Compound & Symmetry & Case & Theory & Remark & Result \\
\hline
Ni2PdFeN & P4/mmm, #123 & zinc incorporated on the iron sublattice, site fraction 1/6 & HSE06 & doubtful: it includes the strain energy of another functional's geometry & ΔE_sub 0.56 eV \\
Cu3Sr2Se2O2 & I4/mmm, #139 & neutral missing copper atom (4-fold site), supercell size: 36 atoms & HISS & doubtful: a missing or small moment may come from starting with too little spin, or none & density of states within about 0.4 eV of the Fermi energy 0.162 states/eV per atom \\
Al5P4As & Cm, #8 & neutral missing phosphorus atom (site 3 of 4), supercell size: 50 atoms & DD-r2SCANH & - & calculated widest gap in the density of states around E_F 1.331 eV; total spin moment m_s of the cell 1 Bohr magnetons; maximum site-projected spin moment 0.128 Bohr magnetons \\
orthorhombic Cu2BaS2 & - & neutral missing sulfur atom (site 2 of 2), 40-atom supercell, referenced to the pure elements & r2SCAN & - & E_f 3.42 eV \\
Co5B2Si & Fmmm, #69 & neutral boron-on-cobalt antisite (4-fold site), supercell size: 32 atoms & HSE06 & - & density of states within about 0.4 eV of the Fermi energy 0.188 states/eV per atom; degree of spin polarisation around E_F 0.52 %; total spin moment m_s of the cell 23.78 Bohr magnetons; maximum site-projected spin moment 1.733 Bohr magnetons \\
ZnCo2Y2 & Immm, #71 & - & PBEsol & - & elastic Debye temperature θ_D 307.4 K \\
In3Pd4 & R-3, #148 & aluminum incorporated on the indium sublattice, site fraction 1/12 & r2SCAN+rVV10 & - & density of states within about 0.4 eV of the Fermi energy 0.350 states/eV per atom \\
IrAsTe & P2_1/c, #14 & - & PBEsol & - & K_0 147 GPa \\
Pd4Ti & I4/m, #87 & - & BLYP & - & density of states within about 0.2 eV of the Fermi energy 0.987 states/eV per atom \\
zirconium monosulfide & P4/nmm, #129 & chlorine incorporated on the sulfur sublattice, site fraction 1/16 & r2SCAN+D3(BJ) & - & density of states within about 0.4 eV of the Fermi energy 0.550 states/eV per atom \\
Zn6Ag5Au & Cmmm, #65 & (010) face, film thickness 19.7 Å & HSE06 & doubtful: it includes the strain energy of another functional's geometry & surface energy per unit area 0.92 J/m² \\
ReOF2 & - & 2D sheet & HSE06 & - & calculated occupied-unoccupied gap 0.159 eV; calculated widest gap in the density of states around E_F 0.209 eV \\